Simulation summary

## MoTa<sub>5</sub> [P-3m1]
PBEsol results
elastic constant C<sub>33</sub>: 297.7 GPa
elastic constant C<sub>44</sub>: 73.80 GPa
ν<sub>VRH</sub>: 0.359
polycrystalline longitudinal elastic wave velocity v<sub>l</sub>: 4.373 km s⁻¹
polycrystalline shear wave velocity: 2.048 km s⁻¹
Θ<sub>D</sub> (elastic): 265.9 K

## BaPtZn [P6<sub>3</sub>/mmc], Zn<sub>Pt</sub><sup>0</sup>, 36-atom simulation cell
PBEsol results
N(E) within ~0.4 eV of E<sub>F</sub>: 0.480 states/eV per atom